Task: estimate the r2SCAN meta-GGA result for HfO2 (P21/c) (baddeleyite structure, axes a < b < c, β = 100°, in compression along [010], other stresses relaxed).
Answer: distance between the Hf-O neighbours that the load stretches most (at 0% compressive strain) 2.239 Å, distance between the Hf-O neighbours that the load stretches most (at 0.8% compressive strain) 2.246 Å, distance between the Hf-O neighbours that the load stretches most (at 2% compressive strain) 2.256 Å, distance between the Hf-O neighbours that the load stretches most (at 4% compressive strain) 2.270 Å, distance between the Hf-O neighbours that the load stretches most (at 6% compressive strain) 2.280 Å and distance between the Hf-O neighbours that the load stretches most (at 8% compressive strain) 2.296 Å